{"formula": "Si(100)-(2×1) with OH-Si-Si-H dimers, all oriented the same way along the row", "case": "reaction O-H* + Hf(NEtMe)4 → O-Hf(NEtMe)3* + HNEtMe (first ligand exchange), lateral cell area of 1.18 nm²", "xc": "HSE06-D3(BJ)//r²SCAN+rVV10", "remark": "not checked against measurements; crowded by its periodic images", "adsorption energy before reaction (negative if bound) [eV]": -1.35}
{"formula": "α-cristobalite SiO2(101) surface with a coverage of 4.9 F/nm²", "case": "etch step (*O)SiF3 + CF2(g) → SiF3-CF2-*O (CF2 inserting into the Si-O back bond; once the site has reacted with 2 HF), 1.63 nm² slab model", "xc": "rev-vdW-DF2//r²SCAN+rVV10", "remark": "not checked against measurements", "reactant adsorption energy (negative if bound) [eV]": -0.45, "reaction energy from separated reactants to product [eV]": -0.99}